First-principles data

crystal; space group; case; theory; result
CaSeO₄; P4̄3m; -; HSE06; "computed direct band gap 6.30 eV; computed energy gap including spin-orbit interaction 5.80 eV"
LiSi₃BO₈; P1; -; G0W0 with the Bethe-Salpeter equation (from r2SCAN); "computed optical band gap (G0W0-BSE) 8.57 eV; lowest direct exciton energy (G0W0+BSE) 8.62 eV; computed binding energy of the exciton associated with the optical gap 1.01 eV"
SrNiO₂; Cmcm; -; r2SCAN+U; "shear modulus 60 GPa; Young's modulus of elasticity 153 GPa"
WSi₂O₇; Pa3̄; -; r2SCAN+rVV10; "density 4.15 g/cm^3; formation energy with respect to competing phases 61 meV/atom; cohesive energy of the solid 6.50 eV atom⁻¹"
SrCa₄O₅; I4/m; -; diffusion Monte Carlo on cohesion (with LDA's fixed nodes); DMC cohesive energy 5.42 eV atom⁻¹
TiWN₃; P4/nmm; -; r²SCAN; atomic volume 15 Å^3/atom
LuCr₂Zn₄; I4/mmm; (301) slab; r²SCAN; γ_surf 1.7 J m⁻²
ScZrMn₃Ga; P6₃mc; -; r²SCAN; atomic volume 17 Å^3/atom
TmTe; P6₃/mmc; -; r²SCAN; "shear modulus 32.2 GPa; Young's modulus of elasticity 84 GPa"
MnAlZrO₅; Cmc2₁; -; r2SCAN+U; atomic volume 12 Å^3/atom
Ag₂Zn₂O₃(O₂); P4̄m2; -; r²SCAN; "density 5.83 g/cm^3; formation energy with respect to competing phases 77 meV/atom; cohesive energy of the solid 3.27 eV atom⁻¹; D(EF) 0.17 per eV per atom"
CdBiAs; I212121; (211) surface; r2SCAN+rVV10; γ_surf 0.6 J m⁻²
HfNbMn₃Al; P6₃mc; (202̄3) slab; r²SCAN; γ_surf 2.4 J m⁻²
La₂CoTiS₅; Pnnm; -; r2SCAN+rVV10; magnetic moment per atom 0.0 μ_B/atom
Ni₂Pd₅Te; C2/m; double counting: fixed, bands: pbesol, kelvin: 600; PBEsol+DMFT at 600 K with a fixed double counting, paramagnetic; "Eg (DMFT, paramagnetic) 0.0 eV; correlation-induced mass enhancement calculated with DMFT 2.70; linear specific-heat coefficient γ (DMFT, per f.u.) 70.5 mJ/(mol K²); maximum persistent local moment μ_loc (one Cartesian component, paramagnetic DMFT) 0.73 μB; largest equal-time local moment ⟨m_z²⟩^(1/2) from dynamical mean-field theory (DMFT) 1.06 μB"
Cs6TeS; Imm2; -; r2SCAN+rVV10; formation energy from the elements -0.9 eV atom⁻¹